1. orthorhombic LaYAl2 (space group Amm2): HSE06 (remark: doubtful: it includes the strain energy of another functional's geometry) formation energy from the elements -0.48 eV atom⁻¹